Computed values

Calculations on wurtzite gallium nitride (space group P63mc, No. 186) with hybrid DFT (HSE06) yield a calculated minimum direct band gap of 3.205 eV. Experiment gives GaN (P63mc) a band gap of 3.39 eV (2H, direct). With HISS, we obtain for Ge2N2O (space group Cmc21, No. 36) (+2% axial strain along [010] at fixed cross-section) a calculated minimum direct band gap of 5.399 eV. Calculations on RbLiZnS2 (space group C2/c) with DD-r²SCANH+SOC yield a calculated minimum direct band gap of 4.832 eV. Calculations on NbO6ScSr2 (space group Fm-3m, No. 225) with DFT (LDA) yield a calculated minimum direct band gap of 2.707 eV.